DFT results

Co2Si (Pnma, orthorhombic), randomly distributed Si vacancies, defect concentration 19% on the Si sublattice, 6.2 per 100 sites overall, FM starting configuration, frozen lattice, orientationally averaged
functional: LDA + Kubo-Greenwood on PBEsol geometries
remark: may be somewhat high, as the method gives the perfect crystal a resistivity too; unreliable and perhaps mostly an artifact, as the method gives even the perfect crystal a sizable resistivity; the host has few or slow carriers, so it may be off severalfold; any ferromagnetism of this host is weak, and may not be real; not fully relaxed
residual resistivity of one spin channel alone (spin parallel to the starting moments): 210 μΩ cm
residual resistivity of one spin channel alone (spin antiparallel to the starting moments): 280 μΩ cm

CoSi (P2_13, cubic), randomly distributed N interstitials, c = 6.2/100 per lattice site, FM starting guess, static ions, averaged over current directions
functional: r2SCAN + Kubo-Greenwood on PBEsol geometries
remark: not checked against measurements; unreliable and perhaps mostly an artifact, as the method gives even the perfect crystal a sizable resistivity; the host has few or slow carriers, so it may be off severalfold; some moments ended antiparallel, which may not be the lowest order; this functional tends to overestimate metals' moments
residual resistivity of one spin channel alone (spin parallel to the starting moments): 860 μΩ cm
residual resistivity of one spin channel alone (spin antiparallel to the starting moments): 1000 μΩ cm

TiSi (Pnma), randomly placed Ti atoms on Si sites, 12.0 per 100 lattice sites, or 24% of the Si sites, begun with parallel moments, atoms at rest, averaged over directions
functional: r2SCAN + Kubo-Greenwood on PBEsol geometries
remark: may be somewhat high, as the method gives the perfect crystal a resistivity too; the host has few or slow carriers, so it may be off severalfold; some moments ended antiparallel, which may not be the lowest order; the lattice partly rebuilt itself on relaxing; a cell changed shape, which a film might not allow; this functional tends to overestimate metals' moments; relaxed without spin
residual resistivity of one spin channel alone (spin parallel to the starting moments): 380 μΩ cm
residual resistivity of one spin channel alone (spin antiparallel to the starting moments): 390 μΩ cm